Calculated properties

1. rhombohedral Y2ScGaN4 (R3m, rhombohedral): PBEsol (remark: without LO-TO splitting) top optical phonon 606 cm-1
2. monoclinic MoCrB8 (C2/m, monoclinic): PET-OMat-S (machine-learned potential) (remark: without LO-TO splitting) top optical phonon 865 cm-1